DFT results

According to rev-vdW-DF2, ordered W0.5Mo0.5Se2 (P-3m1) (at 6 GPa) has a volume strain εV of -8.878 %.
According to DFT (PBEsol), Pb2TiSnO6 (P4/mmm) (at 4 GPa) has a volume strain εV of -2.139 %.
According to rev-vdW-DF2, Sn4C3Ge (P3m1) (at 2 GPa) has a volume strain εV of -2.155 %.
At the DFT (PBEsol) level, Tl2Ge2Cl3Br3 (P-4m2) (at 0.5 GPa) shows a volume strain εV of -1.587 %.
At the r²SCAN+D3(BJ) level, B2NP (P-6m2) (at 4 GPa) shows a volume strain εV of -9.800 %.
At the DFT (PBEsol) level, ZnO (P42/mnm) (at 6 GPa) shows a volume strain εV of -4.283 %.
According to DFT (PBEsol), HfZr3O8 (I-42m) (at 3 GPa) has a volume strain εV of -1.526 %.
At the DFT (PBE) level, BiRuLa2O6 (R3) (at 7.5 GPa) (remark: doubtful: the cells may differ in a second way, such as a distortion that only some of them made, so their differences needn't come from the stated change) shows a volume strain εV of -7.961 %.
At the r²SCAN+D3(BJ) level, In3GaSe3S (P3m1) (at 2 GPa) shows a volume strain εV of -5.686 %.
At the DFT (PBEsol) level, PbFCl-type CaFCl (at 2.5 GPa) shows a volume strain εV of -3.708 %.
According to DFT (PBE), Ta3W2C5 (I4/mmm) (at 4 GPa) has a volume strain εV of -1.148 %.
At the DFT (PBEsol) level, KAg2PS4 (I-42m) (at 4 GPa) shows a volume strain εV of -8.277 %.
At the DFT (PBE) level, Ga5PAs2Sb2 (R3m) (at 4.5 GPa) shows a volume strain εV of -6.702 %.
According to DFT (PBEsol), Mn2Fe2CoNi3 (P4mm) (at 10 GPa) has a volume strain εV of -4.063 %.
According to DFT (PBE), Rb6BiAs (P4/mmm) (at 6 GPa) has a volume strain εV of -25.79 %.
According to DFT (PBE), SrTi2ZrO6 (P4/mmm) (at 12 GPa) has a volume strain εV of -5.782 %.
According to PBE+D3(BJ), TaWS2Se2 (P3m1) (at 6 GPa) has a volume strain εV of -8.029 %.
At the DFT (PBEsol) level, α-cristobalite SiO2 (P41212) (at 6 GPa) shows a volume strain εV of -22.91 %.
According to DFT (PBEsol), Ti2CO2 (I-4m2) (at 3 GPa) has a volume strain εV of -5.830 %.
At the DFT (r2SCAN) level, hexagonal Laves phase ZrOs2 (at 1.5 GPa) shows a volume strain εV of -0.523 %.
According to DFT (LDA), Hf2ZrTiS8 (P-42m) (at 2.5 GPa) has a volume strain εV of -2.081 %.
According to DFT (r2SCAN), ZnHgSSe (P3m1) (at 1 GPa) has a volume strain εV of -1.587 %.
At the DFT (r2SCAN) level, Pb2ZrSnO6 (P4/mmm) (at 16 GPa) shows a volume strain εV of -7.553 %.
According to DFT (PBEsol), TlGaSeTe (P4mm) (at 2 GPa) (remark: doubtful) has a volume strain εV of -5.316 %.
At the DFT (PBEsol) level, MoReS6 (P4/m) (at 2 GPa) shows a volume strain εV of -1.533 %.
At the DFT (PBE) level, Ba2TiRuO6 (P4/mmm) (at 4 GPa) shows a volume strain εV of -2.300 %.
According to PBE+D3(BJ), TiSnS4 (P3m1) (at 1 GPa) has a volume strain εV of -2.624 %.
At the DFT (r2SCAN) level, Au4NCl (I-4m2) (at 4 GPa) shows a volume strain εV of -3.675 %.
According to DFT (PBE), TaRuN2 (P-6) (at 1.5 GPa) has a volume strain εV of -0.506 %.
At the DFT (PBE) level, scandium orthoniobate (P-4m2) (at 4 GPa) shows a volume strain εV of -2.341 %.
At the DFT (PBE) level, Cu2In5 (I4/mmm) (at 2 GPa) shows a volume strain εV of -3.766 %.
At the DFT (PBEsol) level, TiCoCu2 (P4mm) (at 3 GPa) shows a volume strain εV of -1.644 %.